Simulation summary

The (010) surface of β-MoB (space group Cmcm) was studied in r2SCAN+rVV10, where its surface formation energy equals 3.16 J/m^2.
Within DFT-r2SCAN, a neutral O vacancy in MnInO3 (space group P63/mmc) is found to have a M_tot(with vacancy) − M_tot(pristine) of 0.00 μ_B.